With DFT-HSE06, we obtain for BaSr3Zr4O12 (space group Pm) a theoretical energy gap of 5.1 eV.
When BaSnO3 (cubic perovskite, Pm-3m) is measured, the electron mass is 0.19 m_e (film, 1.6e+19 carriers per cm³, n-type, at or below this carrier density). Calculations on cubic BaSnO3 (space group Pm-3m) with r2SCAN+rVV10 yield a CBM effective mass of 0.21 m₀.
With r2SCANh, we obtain for La7InAl7ZrO24 (space group Cm) a largest site-resolved magnetic moment of 0.35 μB, a magnetization of 0.00 T and a ferromagnetic stabilization energy relative to the lowest competing magnetic order of -1 meV per magnetic atom.
With r2SCAN+rVV10, we obtain for CoGa11Se30 (space group P1) an enthalpy of formation of -0.4 eV per atom.
With DFT-r2SCAN, we obtain for the neutral N vacancy (VN) in Ti3ZnN (space group Cmcm) a change in total supercell magnetisation on introducing a vacancy of 0.00 μB.
With r2SCAN+rVV10, we obtain for Sr3SnO5 (space group I4/mcm) a ρ_calc of 5.44 g cm⁻³, a formation energy with respect to competing phases of 182 meV/atom and a cohesive energy of 5.22 eV per atom.
Calculations on the (110) surface of RbPaO3 (space group Pm-3m) with DFT-r2SCAN yield a surface formation energy of 1.0 J/m².
Calculations on Mg-site Al (AlMg) in Ca3MgO4 (space group Cmmm) with the study of a defect in HSE06 (with r2SCAN's lattice and size correction) yield a donor level below the CBM (HSE06) of 0.42 eV, an acceptor transition level of the defect above the valence band maximum (HSE06) of 5.22 eV and a HSE06 ionization energy of the deepest defect level, measured from the nearer band edge of 0.42 eV.
With DFT-PBEsol, we obtain for Sc5Si3 (space group P63/mcm) a total magnetic moment per atom of 0.0 μB per atom.
Calculations on Au3F8 (space group P21/c) with r2SCAN+rVV10 yield a ρ_calc of 8.01 g cm⁻³, a formation energy with respect to competing phases of -20 meV/atom and a cohesive energy of 2.82 eV per atom.
Calculations on Ag2HgSI2 (310) (space group Cmc21) with r2SCAN+rVV10 yield a surface formation energy of 0.2 J/m².
With DFT-r2SCAN, we obtain for Tm2RuCd2 (space group I4/mmm) (remark: 4f moments left out) a total magnetic moment per atom of 0.0 μB per atom.
Calculations on TiTa4W3 (space group Pmmm) with DFT-r2SCAN yield an enthalpy of formation of -0.1 eV per atom.
Calculations on AgMgGaTe3 (space group I-42d) with r2SCAN+rVV10 yield a total magnetic moment per atom of 0.0 μB per atom.
With DFT-r2SCAN, we obtain for Fe2Pt3 (100) (space group Fdd2) a r²SCAN adsorption energy E_ads of molecularly adsorbed H2S of -0.84 eV.
Calculations on KLaSiS4 (space group P21) with r2SCAN, averaged at 300 K, over all directions yield a ⟨mh*⟩ of 1.04 m₀.